Ge2SeS (001) surface (P2_1/m, monoclinic), outermost layer Ge, subsurface S | r2SCAN+rVV10 | out-of-plane displacement of outer germanium atoms (positive away from the slab centre) -0.05 Å
Co2Ir3 (R-3m), (01-12) surface, ending in Ir over Co, Ir and Co | DFT-r2SCAN | out-of-plane displacement of outer iridium atoms (positive away from the slab centre) -0.10 Å